DFT results

Q: What does RPBE//rev-vdW-DF2 give for the reaction MoCl4* → MoCl3* + Cl* on Si-terminated tetragonal MoSi2(112) precovered with 8.1 Cl per nm² (1.24 nm² cell) (remark: the surface itself rearranges; the layer has a lower arrangement that the search missed; may include a further rebuilding of the surface; no saddle, and the path may rise further; the reactant is unbound in this method, so this means little)?
A: The energy of the proposed path's top above the adsorbed reactant is 4.18 eV.

Q: What does rev-vdW-DF2 give for the fragmentation Ta(CH3O)5(NH2)(a) → Ta(CH3O)4(NH2)(a) + CH3O(a) on (10-11)-oriented ε-TaN with nitrogen termination (remark: this method missed its lab check; an earlier saddle may be higher; no saddle was found on the path; the top lies below the separated reactants or products)?
A: The energy of the proposed path's top above the adsorbed reactant is -0.02 eV.

Q: What does r2SCAN+rVV10//rev-vdW-DF2 give for the fragmentation of adsorbed Al(CH2CHCH2)(CH3)2 into Al(CH3)2 and CH2CHCH2 adspecies on Al-terminated NiAl(100) (remark: the same calculation in rev-vdW-DF2 missed its lab check; no saddle was found on the path; further bonds break past the saddle)?
A: The energy of the proposed path's top above the adsorbed reactant is 0.13 eV and the energy of the proposed path's top relative to the gas-phase reactant is -2.67 eV.

Task: estimate the rev-vdW-DF2 result for SiH2Br2(a) → SiHBr2(a) + H(a) on the Si-terminated (110) face of Mo5Si3 (remark: this method missed its lab check; it probably has a faster way to split; no saddle was found on the path).
Answer: energy of the proposed path's top above the adsorbed reactant 0.00 eV and energy of the proposed path's top relative to the gas-phase reactant -1.47 eV

Task: estimate the r2SCAN+rVV10//rev-vdW-DF2 result for the reaction TiCpCl3* → TiCpCl2* + Cl* on Si-terminated C54-TiSi2(111) precovered with 8.8 Cl per nm² (in-plane cell area 1.36 nm²) (remark: the same calculation in rev-vdW-DF2 missed its lab check on clean surfaces' barriers; the surface itself rearranges; the layer rearranges into a lower form than its reference; the layer has a lower arrangement that the search missed; counts from the reactant's rearranged layer; the top may be too high, as its layer is in a higher form than the reactant's; the search may have missed a lower arrangement of the layer; may include a further rebuilding of the surface; no saddle, and the path may rise further).
Answer: energy of the proposed path's top above the adsorbed reactant 2.16 eV

Q: What does rev-vdW-DF2 give for SiH4* dissociation to SiH3* + H* on the (10-12) face of Si-terminated NbSi2 carrying 7.8 CH3O per nm² (in-plane cell area 1.53 nm²) (remark: this method missed its lab check on clean surfaces' barriers; the surface itself rearranges; an adsorbed state may be short-lived; it may split as it lands; the layer rearranges into a higher form than its reference, and a lower one may exist; no saddle was found on the path)?
A: The energy of the proposed path's top above the adsorbed reactant is 0.55 eV.

Q: What does optB88-vdW//rev-vdW-DF2 give for the reaction Si2H6* → 2 SiH3* on Ni/Si-terminated NiSi(111) precovered with 1.9 Me-amd per nm² (1.54 nm² cell, Me-amd: N,N'-dimethylacetamidinate) (remark: the same calculation in rev-vdW-DF2 missed its lab check on clean surfaces' barriers; an adsorbed state may be short-lived; the search may have missed a lower arrangement of the layer; the barrier may be far too high, as the top wasn't joined to the reactant; getting through the layer probably has a higher barrier; no saddle, as the path falls straight to the products)?
A: The energy of the proposed path's top above the adsorbed reactant is 0.73 eV.

Q: What does RPBE//rev-vdW-DF2 give for Co(CO)4* → Co(CO)3* + CO* on the Al/Co-terminated CoAl(110) surface with 14.3 preadsorbed Al atoms/nm² (in-plane cell area 0.91 nm²) (remark: the surface itself rearranges; no saddle was found on the path)?
A: The energy of the proposed path's top above the adsorbed reactant is 1.38 eV and the energy of the proposed path's top relative to the gas-phase reactant is -0.46 eV.

Q: What does rev-vdW-DF2 give for the dissociation of adsorbed MoO2I2 into adsorbed MoO2I and I on C2H5-precovered Mo(110) (3.6 C2H5 per nm²) (in-plane cell area 1.12 nm²) (remark: this method missed its lab check on clean surfaces' barriers; the layer rearranges into a higher form than its reference, and a lower one may exist; no saddle, as the path falls straight to the products)?
A: The energy of the proposed path's top above the adsorbed reactant is 0.04 eV and the energy of the proposed path's top relative to the gas-phase reactant is -5.07 eV.

Q: What does RPBE//rev-vdW-DF2 give for Ni(CO)3* dissociation into Ni(CO)2* and CO* on Ni(111) (remark: no saddle was found on the path)?
A: The energy of the proposed path's top above the adsorbed reactant is 0.00 eV.

Q: What does optB88-vdW//rev-vdW-DF2 give for the reaction Hf(HN(CH3)2)(N(CH3)2)CpN* → Hf(N(CH3)2)CpN* + HN(CH3)2* on Hf/N-terminated HfN(100) (remark: the same calculation in rev-vdW-DF2 missed its lab check; the barrier may be far too high, as the path may not begin at the reactant's lowest pose; no saddle, as the path falls straight to the products)?
A: The energy of the proposed path's top above the adsorbed reactant is 0.81 eV.